Calculated properties

- RbCaCl3 [P4/mbm], (100) surface, 11.0 Å film: r2SCAN ionization energy 7.38 eV
- Al4RhGe [No. 141], (110) surface plane, 8.4 Å thick: LDA mean density of states in a window of roughly ±0.2 eV centred on EF 0.314 states/eV per atom
- BiSbSTe2 [No. 8], 2D sheet, 1L nanosheet: rSCAN calculated direct gap Eg,dir 1.232 eV
- Tl13Na3K8 [No. 166], neutral K vacancy defect (16-fold site), 24-atom supercell: r2SCAN (remark: doubtful: the average over energy may be far from the value at the Fermi level itself, and can even change the other way) mean density of states in a window of roughly ±0.4 eV centred on EF 0.488 states/eV per atom
- In2PdIrBa [No. 129], (100) surface plane, 4.7 Å thick: vdW-DF2 vacuum work function 3.28 eV
- A15 AuV3 [No. 223]: PBEsol+DMFT maximum dynamically screened moment of a d shell in the paramagnetic state 0.519 μ_B, largest equal-time local magnetic moment of any d shell 1.992 μ_B
- AgK2Fr3Sb2 [No. 166], Sn on the Sb site, substitution level 1/8: BEEF-vdW net spin magnetisation per cell 1 μ_B, largest local magnetic moment (spin contribution) 0.219 μ_B
- CrMn2GeS6 [No. 146], neutral S vacancy defect (site 2 of 2), 30-atom supercell: PBEsol+DMFT maximum dynamically screened moment of a d shell in the paramagnetic state 3.627 μ_B, largest equal-time local magnetic moment of any d shell 3.792 μ_B
- Al2Zn4Ca [No. 139], (101) surface plane, 8.2 Å thick: vdW-DF3-opt2 vacuum work function 4.55 eV
- ordered Lu2Sn0.5Ge0.5Te [No. 82]: r2SCAN (remark: doubtful: the cell and its end members may not have kept one structure) enthalpy of mixing ΔH_mix from the I-42d end members Lu2GeTe and Lu2SnTe 0.262 meV/atom
- Zn5NiSc6 [No. 65]: r²SCAN+rVV10 formation energy from the elements -0.43 eV per atom
- VMoS4 [No. 8], 2D sheet, 1L nanosheet: rVV10 mean density of states in a window of roughly ±0.2 eV centred on EF 0.572 states/eV per atom